First-principles data

At the harmonic transition-state theory on RPBE//rev-vdW-DF2 level, H transfer from adsorbed cyclo[CH2CH2CHCHCH] to the Cu(111) surface to form adsorbed cyclopentadiene shows a log10 of the forward rate constant in s⁻¹ at 200 °C of 7.4, a log10 of the forward rate constant in s⁻¹ at 300 °C of 8.4, a log10 of the forward rate constant in s⁻¹ at 400 °C of 9.2 and a common logarithm of the rate constant of the back reaction in s⁻¹ per site, at 300 °C and unit coverages of 9.3.
At the rev-vdW-DF2//r2SCAN+rVV10 level, the reaction Hf(NMe2)4 → Hf(NMe2)3* + NMe2* (Hf(NMe2)4 = tetrakis(dimethylamido)hafnium) on 0.50 ML O/Mo(110) in the (2×1) phase (3-fold hollow sites) (supercell area of 1.12 nm²) (remark: r2SCAN+rVV10 missed its lab check on barriers; from a constrained structure, not a true saddle) shows a transition-state energy referenced to the reactants at infinite separation of 0.31 eV.
According to HSE06 on r2SCAN geometries, an O atom (bonded to 1 In, 1 Ga and 2 Zn; 3.32 Å from the defect) at an O vacancy (charge +2; the missing O was bonded to 2 In and 1 Zn; nearest metals In at 2.2 Å, Zn at 2.3 Å, In at 2.4 Å, Ga at 3.2 Å and In at 3.5 Å) in amorphous InGaZnO4 with a low mass density of 4.75 g cm⁻³ (remark: such values missed their lab check; a learned potential made the glass; includes a lasting rearrangement of the glass) has a ¹⁷O NMR quadrupolar coupling parameter C_Q of 3.38 MHz.
According to scalar-relativistic r2SCAN, an isolated pair of neutral Sc and Fe atoms (lowest electronic state found) has an excitation energy from the lowest to the next electron configuration found at 1.6 Å of 0.33 eV.
According to HSE, an interstitial copper atom in zirconia (ZrO2) (space group Pca2_1) (Δμi = 0 for all elements, relative to the elemental phases) (remark: a lower state may be missing; not checked against measurements) has a formation energy with the Fermi level at midgap of 2.93 eV, a defect charge state q (EF at midgap) of 1 e, a defect formation energy of the +3 charge state for EF at the valence band edge of -2.47 eV, a defect formation energy of the +2 charge state for EF at the valence band edge of -1.99 eV, a defect formation energy of the +1 charge state for EF at the valence band edge of 0.17 eV and a defect formation energy of the -1 charge state for EF at the valence band edge of 9.24 eV.
At the harmonic transition-state theory on rev-vdW-DF2 level, AlHCl_ads → AlH_ads + Cl_ads on aluminum-terminated RuAl(100) (remark: this method missed its lab check on barriers) shows a log10 of the forward rate constant in s⁻¹ at 200 °C of 7.8, a log10 of the forward rate constant in s⁻¹ at 300 °C of 8.6, a log10 of the forward rate constant in s⁻¹ at 400 °C of 9.2 and a common logarithm of the rate constant of the back reaction in s⁻¹ per site, at 300 °C and unit coverages of 9.4.
At the r2SCAN+rVV10 on rescaled r2SCAN geometries level, vacancy-trapped oxygen in osmium (Os) (space group P6_3/mmc) (equilibrium vacancies, 1 bar O2, compound formation excluded) (remark: not checked against measurements) shows a log₁₀ ceq (dissolved O atoms per host atom, T = 100 °C) of -36.7, a log₁₀ ceq (dissolved O atoms per host atom, T = 400 °C) of -22.4 and a log₁₀ ceq (dissolved O atoms per host atom, T = 800 °C) of -15.7.
According to ωB97M-V/SMD//B3LYP-D4, the second transition state in the aqueous cleavage of the Si-O bond of Si(OCH3)2(CH2CH2CH3)-OCH3 by OH⁻ (3 further explicit waters, etchant at 1 mol/L, associative path; at this point: Si-O breaks and H transfer) has a Wiberg bond order between the central Si and the leaving O of 0.19, an IAO charge on the central Si atom of 1.75 e and an IAO charge on the leaving O of -0.73 e.
At the DFT-LDA level, wurtzite-type GaN with calcium substituted on 8.33% and zirconium on 8.33% of the cation sites (no applied stress, one quasirandom Ga40Ca4Zr4N48 supercell, single-domain homogeneous reversal by way of the h-BN-type structure) (remark: not checked against measurements) shows a ferroelectric switching energy barrier of 324.8 meV per formula unit, an energy offset of the reversed-polarization state from the starting state, without dopant migration of 12.9 meV per formula unit and a Psp (half the switching charge along c) of 125.1 μC/cm2.
According to transition-state theory on r2SCAN+rVV10, the reaction Ge-H* + SiCl4 → Ge-SiCl3* + HCl (ligand exchange on a hydrogen-ended surface) on 2×1-reconstructed Ge(100) with each dimer atom terminated by one H (surface supercell of 1.28 nm²) (remark: not checked against measurements) has a log10 of the reaction rate per free site in s⁻¹ from the gas at 1 Torr and 100 °C of -17.8, a log10 of the reaction rate per free site in s⁻¹ from the gas at 1 Torr and 200 °C of -13.5, a log10 of the reaction rate per free site in s⁻¹ from the gas at 1 Torr and 300 °C of -10.7, a log10 of the reaction rate per free site in s⁻¹ from the gas at 1 Torr and 400 °C of -8.7, a log k (base 10, s⁻¹) referenced to the adsorbed state, T = 100 °C of -10.6 and a log k (base 10, s⁻¹) referenced to the adsorbed state, T = 200 °C of -5.6.
According to r2SCAN+rVV10//rev-vdW-DF2, C2H4 adsorbed on Al-terminated θ-CuAl2(001) (remark: the same calculation in rev-vdW-DF2 missed its lab check on binding energies) has a Gibbs free energy change on adsorption (harmonic) at 200 °C and 10 Pa of -0.22 eV, a Gibbs free energy change on adsorption (harmonic) at 300 °C and 10 Pa of 0.03 eV and a Gibbs free energy change on adsorption (harmonic) at 400 °C and 10 Pa of 0.28 eV.
According to r2SCAN on r2SCAN+rVV10 geometries, an unsupported (010) thin film of β-phase (C2/m) Ga2O3 with a thickness of 10 cation layers (indexed with a = 12.2 Å, b = 3.0 Å, c = 5.8 Å, coverage of 3 HF per 69 Å² on each surface) (remark: not checked against measurements; sensitive to the arrangement of H) has an absolute difference in E_vac between the top and bottom surfaces of 0.00 eV.